DFT results

Q: What does PBEsol give for v_C (q = 0) in Si3C (P-4m2, No. 115) (in-plane strain: +1.2% biaxial, plane: (001), cell size: 32 atoms, μ_C at the C-rich limit)?
A: The energy of formation is 0.92 eV.

Q: What does r2SCAN+D3(BJ) give for a neutral Ga vacancy (site 6 of 6) in Ga6N5As (P3m1) (36-atom cell, from the pure elements) (remark: doubtful: it includes the strain energy of another functional's geometry)?
A: The energy of formation is -1.91 eV.

Task: estimate the PBE result for O_i (q = 0) in GeSiO4 (Cmmm, No. 65) (24-atom cell, μ_i = μ_i(pure element)).
Answer: energy of formation 3.89 eV

Q: What does PET-MAD-S 1.6+D3(BJ) (machine-learned potential) give for a neutral Mo vacancy (next to 6 Se) in MoSSe (P-6m2) (24-atom cell, from the pure elements)?
A: The energy of formation is 5.00 eV.

Task: estimate the PBE result for a neutral Al vacancy in α-Al2O3 (R-3c) (40-atom cell, Al-rich).
Answer: energy of formation 11.62 eV

Q: What does PBE give for v_Fe (q = 0) in CsFeS2 (Imm2, No. 44) (32-atom cell, μ_i = μ_i(pure element))?
A: The energy of formation is 3.36 eV.

Task: estimate the PBE result for a neutral Li-on-Nb antisite in Li2TaNbO6 (R3) (40-atom cell, from the pure elements) (remark: doubtful: it includes the strain energy of another functional's geometry).
Answer: energy of formation 11.71 eV

Q: What does LDA give for v_Y (q = 0) in C15 YIr2 (24-atom cell, Ir-rich growth conditions) (remark: doubtful: it includes the strain energy of another functional's geometry)?
A: The energy of formation is 2.38 eV.

Task: estimate the r2SCAN result for a neutral Nb vacancy (5-fold site) in a sheet of Nb2O5 (28-atom cell, O-rich).
Answer: energy of formation 4.91 eV

Q: What does PBEsol+D3(BJ) give for a neutral Al-on-La antisite in LaAlSi (I41md) (30-atom cell, from the pure elements) (remark: doubtful: it includes the strain energy of another functional's geometry)?
A: The energy of formation is 4.40 eV.

Q: What does PBEsol give for a neutral Ge-on-Si antisite (site 1 of 2) in CaMgGe2Si2 (R3m) (24-atom cell, from the pure elements)?
A: The energy of formation is -0.13 eV.

Task: estimate the PBEsol result for v_Cs (q = 0) in Cs2CdPbF6 (Fm-3m, No. 225) (40-atom cell, μ_i = μ_i(pure element)).
Answer: energy of formation 4.40 eV

Q: What does PBEsol give for v_Pt (q = 0) in alpha-diplatinum silicide (24-atom cell, Pt-rich growth conditions)?
A: The energy of formation is 1.96 eV.

Q: What does SevenNet-l3i5 (machine-learned potential) give for v_As (q = 0) (next to 3 Al and 1 In) in In2Ga3Al2As7 (P1, No. 1) (28-atom cell, μ_i = μ_i(pure element))?
A: The energy of formation is 2.95 eV.

Task: estimate the PBEsol result for Hg_i (q = 0) in Cs2HgGeCl6 (Amm2, No. 38) (30-atom cell, μ_i = μ_i(pure element)).
Answer: energy of formation 1.35 eV

Task: estimate the LDA result for a neutral O interstitial in simple cubic Ge (Pm-3m) (32-atom cell, from the pure elements) (remark: doubtful).
Answer: energy of formation 0.41 eV

Q: What does LDA give for a neutral Al-on-In antisite in InGa2AlP4 (P-4m2) (32-atom cell, from the pure elements) (remark: doubtful: it includes the strain energy of another functional's geometry)?
A: The energy of formation is -0.83 eV.

Q: What does r2SCAN+D3(BJ)-ATM give for S_Se (q = 0) (site 1 of 5) in In8Se5S3 (Pm, No. 6) (32-atom cell, μ_i = μ_i(pure element)) (remark: doubtful: it includes the strain energy of another functional's geometry)?
A: The energy of formation is -0.19 eV.

Task: estimate the SevenNet-l3i5 (machine-learned potential) result for Va_Te (q = 0) (next to 2 Ga and 1 V) in GaVTe4 (P2/m, No. 10) (24-atom cell, μ_i = μ_i(pure element)) (remark: doubtful: it includes the strain energy of another functional's geometry).
Answer: energy of formation 0.55 eV

Task: estimate the MACE-MPA-0 (machine-learned potential) result for N_i (q = 0) in alpha-trisilicon tetranitride (28-atom cell, N-rich growth conditions).
Answer: energy of formation 4.25 eV

Q: What does PBE give for v_N (q = 0) (next to 3 Ti and 3 Zr) in HfZrTiN3 (P3m1, No. 156) (24-atom cell, μ_i = μ_i(pure element)) (remark: doubtful: it includes the strain energy of another functional's geometry)?
A: The energy of formation is 2.98 eV.

Task: estimate the PBE result for v_Cd (q = 0) in stannite-type Cu2CdSnTe4 (32-atom cell, μ_i = μ_i(pure element)).
Answer: energy of formation 1.49 eV

Task: estimate the PBEsol result for v_O (q = 0) (site 2 of 6) in Hf3ZrO8 (Amm2, No. 38) (24-atom cell, μ_i = μ_i(pure element)) (remark: doubtful: it includes the strain energy of another functional's geometry).
Answer: energy of formation 6.20 eV

Q: What does optB88-vdW give for v_Zn (q = 0) (next to 3 Se and 1 Te) in Zn2SeTe (R3m, No. 160) (28-atom cell, μ_i = μ_i(pure element)) (remark: doubtful: it includes the strain energy of another functional's geometry)?
A: The energy of formation is 2.17 eV.